Computed values

non-crystalline SiO<sub>2</sub>, reaction Si-O + CH3OH → Si-OCH3 + H-O of one molecule with one Si-O bond, in the product state after cleavage of one typical Si–O bond (length 1.63 Å, Si–O–Si angle 126°, Si center bound to 4 O, departing O to 2 Si) by r2SCAN+rVV10 (remark: a learned potential made the glass) => net Bader charge of the silicon atom under attack 3.26 e, q<sub>Bader</sub>(leaving O) -1.50 e, Bader charge of the oxygen from the molecule -1.37 e, Bader charge on the transferred H atom 0.68 e
PSG with a 1:8 P:Si atomic ratio (modeled as Si<sub>32</sub>P<sub>4</sub>O<sub>74</sub>), reaction Si-O + NH3 → Si-NH2 + H-O of one molecule with one Si-O bond, transition state for attack on a representative 1.6 Å Si–O bond, attacked Si coordinated by 4 O, leaving O by 2 Si at 161° to that bond by r2SCAN+rVV10 (remark: the glass is a bond-switching model; the attacked bond doesn't fully break) => net Bader charge of the silicon atom under attack 3.23 e, q<sub>Bader</sub>(leaving O) -1.52 e, Bader charge of the nitrogen from the molecule -1.52 e, Bader charge on the transferred H atom 0.57 e
silicon-rich hydrogenated amorphous silicon nitride (SiN:H) with 13% H (modelled as Si52N56H16), reaction Si-H + HF → Si-F + H2 of one molecule with one Si-H bond, at one 1.48 Å bond picked as typical, with the attacked Si bonded to 1 H and 3 N, and the leaving H to 1 Si, in the product by r2SCAN+rVV10 (remark: the glass is a bond-switching model) => net Bader charge of the silicon atom under attack 3.15 e, Bader charge of the fluorine from the molecule -0.86 e
non-crystalline Si<sub>4</sub>O<sub>5</sub>N<sub>2</sub>, reaction Si-O + H2O → Si-OH + H-O of one molecule with one Si-O bond, at one 1.62 Å bond picked as typical, with the attacked Si bonded to 3 O and 1 N, and the leaving O to 2 Si at an angle of 124° to the bond, before the molecule comes by r2SCAN+rVV10 (remark: a learned potential made the glass) => net Bader charge of the silicon atom under attack 3.23 e, q<sub>Bader</sub>(leaving O) -1.63 e
non-crystalline SiC hydrogenated to 42 at.% H (cell formula Si<sub>40</sub>C<sub>44</sub>H<sub>60</sub>), reaction Si-C + NH3 → Si-NH2 + H-C of one molecule with one Si-C bond, at one 1.91 Å bond picked for a low transition state and for a low product, with the attacked Si bonded to 1 H and 3 C, and the leaving C to 1 H and 3 Si at angles of 101°, 103° and 131° to the bond, in the product by r2SCAN+rVV10 (remark: the glass is a bond-switching model) => net Bader charge of the silicon atom under attack 2.83 e, q<sub>Bader</sub>(leaving C) -1.42 e, Bader charge of the nitrogen from the molecule -1.62 e, Bader charge on the transferred H atom 0.00 e
a-Si:H with 10 at.% H (H<sub>12</sub>Si<sub>108</sub> model), reaction Si-Si + H2O → Si-OH + H-Si of one molecule with one Si-Si bond, at one 2.45 Å bond picked for a low transition state, with the attacked Si bonded to 1 H and 3 Si, and the leaving Si to 4 Si at angles of 109°, 119° and 122° to the bond, in the product by r2SCAN+rVV10 (remark: a learned potential made the glass) => net Bader charge of the silicon atom under attack 1.49 e, q<sub>Bader</sub>(leaving Si) 0.61 e, Bader charge of the oxygen from the molecule -1.45 e, Bader charge on the transferred H atom -0.64 e
amorphous SiO_x network with stoichiometry x = 1.75 (represented by Si<sub>40</sub>O<sub>70</sub>), reaction Si-Si + HF → Si-F + H-Si of one molecule with one Si-Si bond, at one 2.35 Å bond picked for a low product, with the attacked Si bonded to 3 O and 1 Si, and the leaving Si to 3 O and 1 Si at angles of 106°, 111° and 113° to the bond, in the product by r2SCAN+rVV10 (remark: the glass is a bond-switching model) => net Bader charge of the silicon atom under attack 3.28 e, q<sub>Bader</sub>(leaving Si) 3.12 e, Bader charge of the fluorine from the molecule -0.86 e, Bader charge on the transferred H atom -0.67 e
amorphous hydrogenated silicon carbonitride (a-SiCN:H) containing 39 at.% hydrogen (Si<sub>36</sub>N<sub>22</sub>C<sub>28</sub>H<sub>54</sub> model), reaction Si-CH3 + HBr → Si-Br + CH4 of one molecule with one Si-CH3 bond, prior to the molecule's approach to one 1.86 Å bond taken as typical, where the attacked silicon bonds to 2 N and 2 C and the departing carbon to 3 H and 1 Si, making angles of 110°, 111° and 112° with the bond by r2SCAN+rVV10 (remark: the glass is a bond-switching model) => net Bader charge of the silicon atom under attack 2.96 e, q<sub>Bader</sub>(leaving C) -0.74 e
amorphous porous organosilicate (SiCOH) with a 2:3 molar ratio of methyl groups to silicon (Si<sub>27</sub>C<sub>18</sub>O<sub>45</sub>H<sub>54</sub> structural model), reaction Si-CH3 + HF → Si-F + CH4 of one molecule with one Si-CH3 bond, once the molecule has reacted with one 1.84 Å bond taken as typical, where the attacked silicon was bonded to 3 O and 1 C and the departing carbon to 3 H and 1 Si, making angles of 110°, 111° and 112° with the bond by r2SCAN+rVV10 (remark: the glass is a bond-switching model) => net Bader charge of the silicon atom under attack 3.28 e, Bader charge of the fluorine from the molecule -0.85 e
amorphous ZrSiO4, reaction Si-O + H2O → Si-OH + H-O of one molecule with one Si-O bond, at one 1.64 Å bond picked as typical, with the attacked Si bonded to 4 O, and the leaving O to 1 Si and 2 Zr at angles of 113° and 132° to the bond, with the molecule beside it, before it reacts by r2SCAN+rVV10 (remark: a learned potential made the glass; other bonds change too) => net Bader charge of the silicon atom under attack 3.22 e, q<sub>Bader</sub>(leaving O) -1.51 e, Bader charge of the oxygen from the molecule -1.35 e, Bader charge on the transferred H atom 0.68 e
amorphous Zn2SiO4, reaction Si-O + HF → Si-F + H-O of one molecule with one Si-O bond, at one 1.65 Å bond picked as typical, with the attacked Si bonded to 4 O, and the leaving O to 1 Si and 2 Zn at angles of 117° and 134° to the bond, at the transition state by r2SCAN+rVV10 (remark: a learned potential made the glass; other bonds change too; the highest of 3 saddles) => net Bader charge of the silicon atom under attack 3.21 e, q<sub>Bader</sub>(leaving O) -1.31 e, Bader charge of the fluorine from the molecule -0.87 e, Bader charge on the transferred H atom 0.63 e
Si<sub>44</sub>N<sub>62</sub>H<sub>26</sub> supercell representing amorphous SiN:H with 20 at% H, reaction Si-N + H2S → Si-SH + H-N of one molecule with one Si-N bond, at one 1.79 Å bond picked for a low transition state, for a low product and as typical, with the attacked Si bonded to 1 H and 3 N, and the leaving N to 1 H and 2 Si at angles of 109° and 136° to the bond, before the molecule comes by r2SCAN+rVV10 (remark: the glass is a bond-switching model) => net Bader charge of the silicon atom under attack 3.00 e, q<sub>Bader</sub>(leaving N) -1.95 e
Si<sub>32</sub>C<sub>16</sub>O<sub>48</sub>H<sub>32</sub> model of organosilicate glass (SiCOH) in which one bridge in four is CH<sub>2</sub>, reaction Si-C + HCl → Si-Cl + H-C of one molecule with one Si-C bond, reaction product from one 1.87 Å bond picked for low TS energy, with 2 O and 2 C on the attacked Si and 2 H and 2 Si on the leaving C, whose other bonds made 109°, 110° and 111° with the reacting bond by r2SCAN+rVV10 (remark: the glass is a bond-switching model) => net Bader charge of the silicon atom under attack 3.06 e, q<sub>Bader</sub>(leaving C) -0.73 e, Bader charge of the chlorine from the molecule -0.78 e, Bader charge on the transferred H atom 0.05 e
non-crystalline Si<sub>3</sub>N<sub>4</sub>, reaction Si-N + NH3 → Si-NH2 + H-N of one molecule with one Si-N bond, at one 1.65 Å bond picked for a low transition state and for a low product, with the attacked Si bonded to 4 N, and the leaving N to 3 Si at angles of 118° and 132° to the bond, in the product by r2SCAN+rVV10 (remark: a learned potential made the glass; the attacked bond doesn't fully break) => net Bader charge of the silicon atom under attack 3.10 e, q<sub>Bader</sub>(leaving N) -2.04 e, Bader charge of the nitrogen from the molecule -1.66 e, Bader charge on the transferred H atom 0.42 e
fluorosilicate glass (SiOF) with 7 atomic percent fluorine (model composition Si<sub>36</sub>F<sub>8</sub>O<sub>68</sub>), reaction Si-F + HCl → Si-Cl + HF of one molecule with one Si-F bond, at one 1.58 Å bond picked as typical, with the attacked Si bonded to F at 1.58, O at 1.60, O at 1.60 and O at 1.63 Å, and the leaving F to 1 Si, with the molecule beside it, before it reacts by r2SCAN+rVV10 (remark: the glass is a bond-switching model) => net Bader charge of the silicon atom under attack 3.27 e, q<sub>Bader</sub>(leaving F) -0.84 e, Bader charge of the chlorine from the molecule -0.36 e, Bader charge on the transferred H atom 0.37 e
SiBCN glass (H atomic fraction 8%, model stoichiometry Si<sub>28</sub>B<sub>24</sub>N<sub>54</sub>C<sub>8</sub>H<sub>10</sub>), reaction Si-N + NH3 → Si-NH2 + H-N of one molecule with one Si-N bond, at one 1.71 Å bond picked for a low transition state, with the attacked Si bonded to 2 N and 1 C, and the leaving N to 3 Si at angles of 112° and 114° to the bond, with the molecule beside it, before it reacts by r2SCAN+rVV10 (remark: the glass is a bond-switching model) => net Bader charge of the silicon atom under attack 2.98 e, q<sub>Bader</sub>(leaving N) -2.30 e, Bader charge of the nitrogen from the molecule -1.49 e, Bader charge on the transferred H atom 0.44 e
organosilicate glass (SiCOH) with CH3/Si = 1 (Si<sub>22</sub>C<sub>22</sub>O<sub>33</sub>H<sub>66</sub> model), reaction Si-CH3 + NH3 → Si-NH2 + CH4 of one molecule with one Si-CH3 bond, prior to the molecule's approach to one 1.83 Å bond taken as typical, where the attacked silicon bonds to 3 O and 1 C and the departing carbon to 3 H and 1 Si, making angles of 110°, 111° and 111° with the bond by r2SCAN+rVV10 (remark: the glass is a bond-switching model) => net Bader charge of the silicon atom under attack 3.15 e, q<sub>Bader</sub>(leaving C) -0.80 e
amorphous SiO<sub>2</sub> (OH/Si = 1/6, modeled as Si<sub>36</sub>O<sub>75</sub>H<sub>6</sub>), reaction Si-O + HCl → Si-Cl + H-O of one molecule with one Si-O bond, IS, molecule beside a single 1.61 Å bond chosen for low E<sub>TS</sub>, 4 O around the attacked Si and 2 Si around the leaving O, whose other bond lies at 140° to this one by r2SCAN+rVV10 (remark: the glass is a bond-switching model) => net Bader charge of the silicon atom under attack 3.27 e, q<sub>Bader</sub>(leaving O) -1.62 e, Bader charge of the chlorine from the molecule -0.32 e, Bader charge on the transferred H atom 0.33 e
amorphous SiO_x network with stoichiometry x = 1.5 (represented by Si<sub>44</sub>O<sub>66</sub>), reaction Si-O + H2O → Si-OH + H-O of one molecule with one Si-O bond, prior to gas exposure, at one typical 1.63 Å bond between the Si to be attacked (bound to 4 O) and the leaving O (bound to 2 Si, bond angle 156°) by r2SCAN+rVV10 (remark: the glass is a bond-switching model) => net Bader charge of the silicon atom under attack 3.27 e, q<sub>Bader</sub>(leaving O) -1.64 e
amorphous Si<sub>42</sub>C<sub>10</sub>O<sub>64</sub> cell representing H-free SiOC with 9 at.% C, reaction Si-O + H2 → Si-H + H-O of one molecule with one Si-O bond, at one 1.68 Å bond picked for a low product, with the attacked Si bonded to 3 O and 1 C, and the leaving O to 2 Si at an angle of 125° to the bond, before the molecule comes by r2SCAN+rVV10 (remark: the glass is a bond-switching model) => net Bader charge of the silicon atom under attack 3.14 e, q<sub>Bader</sub>(leaving O) -1.61 e
non-crystalline Si<sub>2</sub>N<sub>2</sub>O, reaction Si-N + NH3 → Si-NH2 + H-N of one molecule with one Si-N bond, in the pre-reaction complex at one representative 1.72 Å Si–N bond, attacked Si coordinated by 4 N, leaving N by 3 Si at 118° and 128° to that bond by r2SCAN+rVV10 (remark: a learned potential made the glass) => net Bader charge of the silicon atom under attack 3.10 e, q<sub>Bader</sub>(leaving N) -2.32 e, Bader charge of the nitrogen from the molecule -1.31 e, Bader charge on the transferred H atom 0.47 e
non-crystalline Hf<sub>2</sub>Si<sub>2</sub>O<sub>5</sub>N<sub>2</sub>, reaction Si-O + H2O → Si-OH + H-O of one molecule with one Si-O bond, at one 1.7 Å bond picked as typical, with the attacked Si bonded to 3 O and 1 N, and the leaving O to 2 Si and 1 Hf at angles of 121° and 127° to the bond, before the molecule comes by r2SCAN+rVV10 (remark: a learned potential made the glass) => net Bader charge of the silicon atom under attack 3.20 e, q<sub>Bader</sub>(leaving O) -1.63 e
amorphous MgSiO3, reaction Si-O + NH3 → Si-NH2 + H-O of one molecule with one Si-O bond, at one 1.61 Å bond picked as typical, with the attacked Si bonded to 4 O, and the leaving O to 1 Si and 3 Mg at angles of 82°, 99° and 113° to the bond, in the product by r2SCAN+rVV10 (remark: a learned potential made the glass; other bonds change too; the attacked bond doesn't fully break) => net Bader charge of the silicon atom under attack 3.22 e, q<sub>Bader</sub>(leaving O) -1.54 e, Bader charge of the nitrogen from the molecule -1.62 e, Bader charge on the transferred H atom 0.66 e
SiOCN glass (H atomic fraction 11%, model stoichiometry Si<sub>40</sub>O<sub>40</sub>N<sub>18</sub>C<sub>10</sub>H<sub>14</sub>), reaction Si-N + HCl → Si-Cl + H-N of one molecule with one Si-N bond, at one 1.81 Å bond picked as typical, with the attacked Si bonded to 2 O and 2 N, and the leaving N to 3 Si at angles of 106° and 127° to the bond, with the molecule beside it, before it reacts by r2SCAN+rVV10 (remark: the glass is a bond-switching model) => net Bader charge of the silicon atom under attack 3.17 e, q<sub>Bader</sub>(leaving N) -2.30 e, Bader charge of the chlorine from the molecule -0.41 e, Bader charge on the transferred H atom 0.38 e